formula	space group	case	functional	remark	result
a shorted capacitor of polar (Pca21) Hf0.5Zr0.5O2 (001) between O-ended IrO2(100) electrodes	-	8 cation planes thick, ordered alloy, rutile IrO2 strained to fit the film, abrupt single-domain model, polarization counted from cubic fluorite, with 1 O removed for each outermost cation at its top interface, polarized toward the top interface	RPBE on r²SCAN+rVV10 geometries	not checked against measurements; some inner layers became tetragonal or distorted; an electrode reconstructed	out-of-plane electric field E_film (negative if opposed to the polarization P) -9.9 MV/cm
monoclinic HfO2	P21/c	Lu on Hf's site next to a vacancy of O, charge -1, on the O site with 4 Hf at 2.14 to 2.25 Å	DFT-r2SCAN	such values missed their lab check	initial-state ΔEB(O 1s), defective minus perfect crystal, for a single atom 3.2 Å from the defect centre (lower signed value of 2 site types there) -0.45 eV; initial-state ΔEB(O 1s) w.r.t. perfect crystal (one atom at r = 3.2 Å from defect center, higher-valued of 2 site types at this r) -0.22 eV; average initial-state O 1s core-level shift (CLS, binding-energy scale) from pristine bulk for 2 atoms in the shell 3.3 Å from the defect center, lower in value of the shell's 2 environments -0.16 eV; initial-state ΔEB(O 1s) w.r.t. perfect crystal (one atom at r = 3.3 Å from defect center, higher-valued of 2 site types at this r) -0.08 eV; O 1s initial-state CLS (binding-energy scale, perfect-crystal reference) of one atom at a distance of 3.6 Å from the defect centre -0.13 eV
vapor-phase conversion of RhH2F4 and BH3 into RhH3F3 and BH2F by exchange of ligands	-	-	ωB97X-D3(BJ)	-	B–H bond length (reacting bond, second reactant) 1.20 Å; Mayer bond order of the reacting B-H bond in the second reactant 0.98; net atomic charge of B in the second reactant from Hirshfeld analysis 0.18 e
amorphous GeSe network	-	reaction Ge-Se + H2 → Ge-H + H-Se of one molecule with one Ge-Se bond, for one representative 2.52 Å Ge–Se bond, attacked Ge coordinated by 3 Se, leaving Se by 2 Ge, Ge–Se–Ge angle 109°	r²SCAN+rVV10	a learned potential made the glass; includes a lasting rearrangement of the glass	zero-point energy correction to the pre-reaction complex energy (relative to the free gas and the empty glass) 0.10 eV
monoclinic gallium(III) oxide	-	Mo-on-Ga substitution (MoGa), gallium site having 6 oxygen neighbours, mean distance 2.00 Å, excess of spin-up over spin-down worth 2 μB at charge +1 and 3 μB at charge 0	HISS	the host also self-traps holes; such barriers missed their lab check, and real ones can be far lower	activation barrier for capture of a hole at charge 0, Marcus model 1.45 eV
Ge4SeS3	P-1	Na interstitial defect (Na_i), atomically ordered alloy	r²SCAN+rVV10	-	closest sodium–sulfur distance, charge state +1 2.50 Å
N in-diffusion at Al-terminated Al3Ta(110)	-	adsorbed nitrogen at 4.3 atoms per nm² (3 per cell), only the most loosely bound atom below the surface, moving from its most favorable site at most 2.15 Å deep to the most favorable one between 2.15 and 5 Å deep	r²SCAN+rVV10 on rescaled rev-vdW-DF2 geometries	not checked against measurements	Ea (overall, without ZPE) 1.82 eV
Au substituted at the Ru position in non-crystalline Ru50Ti50	-	sample mean, one value per site	RPBE on r²SCAN geometries	the same calculation in r2SCAN missed its lab check; a learned potential made the glass; some hops end in hardly any well; some hops differ from the host atom's; sites were chosen for an easy hop of the host's atom	ΔEa vs Ru self-diffusion, vacancy hop (barrier difference − binding) -0.44 eV